Computed values

Compound  Space group  Functional  Remark  Mixing enthalpy with respect to Imm2 InAl4Sb5 and Imm2 InGa4Sb5 [meV atom⁻¹]
monoclinic AlGa3InSb5  Cm, #8  hybrid DFT (HSE06)  doubtful: it includes the strain energy of another functional's geometry  1.943
monoclinic Al3GaInSb5  Cm, #8  r2SCANh  doubtful: it includes the strain energy of another functional's geometry  0.909